Within optPBE-vdW, ordered Cs0.5Na0.5MgSb0.75As0.25 (I4mm, no. 107) is found to have a ΔE_mix vs. P4mm CsNaMg2Sb2 and P4mm CsNaMg2As2 of 14.21 meV/atom.